Simulation summary

Within DFT (r2SCAN), Sc4TiCo5 (space group P4/mmm) is found to have a site-resolved magnetic moment (Ti) of -0.54 μB.
FeCuZn3 (space group P2_1/m) was studied in DFT (r2SCAN), where its nearest-neighbour Fe–Fe distance equals 2.50 Å, its closest Fe–Zn contact distance equals 2.55 Å, its closest Cu–Zn contact distance equals 2.58 Å and its nearest-neighbour Zn–Zn distance equals 2.58 Å.
Ca2Ir3O8 (space group R-3m) was studied in DFT (r2SCAN), where its CIELAB lightness equals 38, its a* equals -5, its b* equals -14 and its chroma (C*ab) equals 15.
Within r2SCAN+rVV10, PbAl2Te4 (space group P4/nbm) is found to have a formation energy per atom of -0.5 eV per atom.
LaZn4Ge3 (space group P4/mmm) was studied in DFT (r2SCAN), where its number of electrons in occupied 4s states per Ge atom equals 1.6, its occupied Ge 4s band centre relative to EF equals -9.45 eV, its number of electrons in occupied 4p states per Ge atom equals 3.6 and its occupied Ge 4p band centre relative to EF equals -3.78 eV.
Within DFT (r2SCAN), Sr2Ag4InGa3 (space group P-4m2) is found to have an abs. cross section per particle volume (small sphere in water, 400–700 nm) of 32 μm²/μm³ and an abs. cross section per particle volume (small sphere in water, 700–1350 nm) of 4.0 μm²/μm³.
Within DFT (r2SCAN), Y2PtZn5 (space group Cmcm) is found to have a nearest-neighbour Zn–Zn distance of 2.46 Å, a closest Pt–Zn contact distance of 2.52 Å, a closest Y–Zn contact distance of 2.97 Å and a closest Y–Pt contact distance of 3.01 Å.
Ho2In (space group P6_3/mmc) was studied in DFT (r2SCAN), where its real part of the dielectric function at 633 nm equals -1.2 and its imaginary permittivity ε″ at 633 nm equals 15.
Within DFT (r2SCAN), Ca2MgPt7P3 (space group I-4m2) is found to have a calculated fundamental gap including spin–orbit effects of 0.00 eV.
Rh3PdSn2 (space group Pmc21) was studied in DFT (r2SCAN), where its mean atoms-in-molecules (AIM) basin volume for Rh equals 16.6 Å3, its mean atoms-in-molecules (AIM) basin volume for Pd equals 16.2 Å3 and its mean atoms-in-molecules (AIM) basin volume for Sn equals 14.9 Å3.
KIrS2 (space group R-3m) was studied in DFT (r2SCAN), where its closest Ir–S contact distance equals 2.41 Å and its closest K–S contact distance equals 3.10 Å.
Within DFT (r2SCAN), CaYCuTe3 (space group Cmcm) is found to have an Eg (r2SCAN, no SOC) of 0.78 eV.
Within DFT (r2SCAN), Zr2VCo2 (space group Immm) is found to have a CIELAB lightness of 83, an a* of 1, a b* of 5 and a chroma (C*ab) of 5.
W2Co5Rh (space group Amm2) was studied in DFT (r2SCAN), where its fractional change in magnetic moment per fractional change in volume equals 2.82 and its bulk modulus equals 251 GPa.
Within DFT (r2SCAN), Sc6Ga5Al (space group Immm) is found to have a reflectance at 450 nm of 56 %, a reflectance at 550 nm of 58 %, a reflectance at 633 nm of 60 % and a reflectance at 650 nm of 60 %.
Within DFT (r2SCAN), La3Mg3PdIn2 (space group P-62m) is found to have an ε″ (interband, 3 eV) of 7.7 and an ε″ (interband, 5 eV) of 6.4.
Within r2SCAN+U, K2PuSnBr8 (space group P2/m) is found to have a mean atoms-in-molecules (AIM) basin volume for K of 22.6 Å3, a mean atoms-in-molecules (AIM) basin volume for Pu of 22.1 Å3, a mean atoms-in-molecules (AIM) basin volume for Sn of 19.3 Å3 and a mean atoms-in-molecules (AIM) basin volume for Br of 43.7 Å3.
Within r2SCAN+rVV10, BaLa2Se4 (space group I-42d) is found to have an elastic constant C11 of 111 GPa, an elastic constant C12 of 34.7 GPa, an elastic constant C13 of 28.9 GPa, an elastic constant C33 of 118 GPa, an elastic constant C44 of 28.2 GPa and an elastic constant C66 of 22.8 GPa.
Within DFT (r2SCAN), Ca3ZrRh4 (space group P4/mmm) is found to have a closest Zr–Rh contact distance of 2.78 Å and a closest Ca–Rh contact distance of 2.90 Å.
Hf5ZnIn4 (space group P4/mmm) was studied in DFT (r2SCAN), where its DOS at the Fermi level equals 0.58 per eV per atom.
Rh3VS4 (space group P-43m) was studied in DFT (r2SCAN), where its D_calc equals 4.97 g/cm³.
Within r2SCAN+rVV10, BaCmAgPo3 (space group Cmcm) is found to have a mean atoms-in-molecules (AIM) basin volume for Ba of 29.3 Å3, an average Bader volume of Cm of 22.9 Å3, a mean atoms-in-molecules (AIM) basin volume for Ag of 23.7 Å3 and a mean atoms-in-molecules (AIM) basin volume for Po of 44.3 Å3.
Within DFT (r2SCAN), FeCoIrAl (space group F-43m) is found to have a Fe-projected spin moment magnitude from a calculation with spin-orbit coupling of 3.21 μB, a Co-projected spin moment magnitude from a calculation with spin-orbit coupling of 1.63 μB, an Ir-projected spin moment magnitude from a calculation with spin-orbit coupling of 0.43 μB and a net μ_spin (SOC) of 4.99 μB per formula unit.
C12H12Cu2N2O10 (space group P-1) was studied in hybrid DFT (HSE06), where its calculated minimum direct band gap equals 2.54 eV.